Computed values

Formula	Space group	System	Functional	Remark	WF [eV]
Sc5IrNi4	P4/mmm	(110) surface, 8.8 Å film	HSE06	-	3.66
RhTiAs	P-62m	(10-10) face, 22.3 Å film	HSE06	-	3.87
AgCu2	P3112	(0001) surface, 13.0 Å film	r²SCAN	doubtful	4.64
WAs2	C2/m	(0 1 0) face, 6.6 Å film	r²SCAN	-	4.83
PtRh5Cr6	Immm	(0 0 1) face, 5.6 Å film	v2-sregTM	doubtful	4.82
In3Zr2Sc	Cmmm	(1 0 0) face, 4.4 Å film	r²SCAN	-	3.82
Al2ZnSc2	P4/mbm	(1 0 0) face, 9.8 Å film	HSE12s	-	3.52
ZnLa2Ca	P4mm	(1 1 0) face, 7.7 Å film	r2SCAN+SOC	-	2.82
MoReW2S6Se2	-	2D sheet	r²SCAN	doubtful	4.50
Al4CuRh5	P4/mmm	(1 1 0) face, 4.2 Å film	HSE06	-	4.74
Bi2STeI2	-	Se-for-I substitution (site 2 of 2) in a sheet, 1 in 12	SCAN	doubtful	6.39
NiPd5	P4/mmm	(1 0 1) face, 7.9 Å film	r²SCAN	-	4.69
AlIn2NiIr2Ti3	Amm2	(0 1 0) face, 12.6 Å film	PBEsol	-	4.46
NbZrN	P4/nmm	(1 0 0) face, 4.9 Å film	r2SCAN+rVV10	-	3.27
ZrYN2	R-3m	(10-10) face, 9.5 Å film	HSE06	-	3.77
Co2RuTa	I4/mmm	(1 0 0) face, 9.2 Å film	v2-sregTM	-	4.58
IrCr5	P4/mmm	(1 1 0) face, 6.0 Å film	PBEsol	doubtful	5.06
Co3NbTi2	Imma	(0 0 1) face, 11.7 Å film	PBEsol	-	4.29
Zn2MgSrGe2	P-3m1	(11-20) face, 8.6 Å film	LDA	-	3.19
NiGe	-	(10-10) film, about 10 Å thick, with Co for the outermost Ni	r²SCAN	-	4.66
GeSeTe	Pmm2	2D sheet, 2 layers	LDA	doubtful	4.54
SnAuBa	P6_3/mmc	(11-20) face, 4.7 Å film	r²SCAN	-	3.49
SnTiScN	P6_3mc	(11-20) face, 7.9 Å film	PBEsol	-	3.44
NbMo4	Fmmm	(010) surface, 4.5 Å film	LDA	-	4.42